Compound	Space group	Theory	Nearest-neighbour bond length d(Cu–Zn) [Å]	Nearest-neighbour bond length d(Zn–Al) [Å]	Nearest-neighbour bond length d(Ba–Zn) [Å]
AlBa2CuZn6	R-3m, rhombohedral	r²SCAN	2.38	2.65	3.42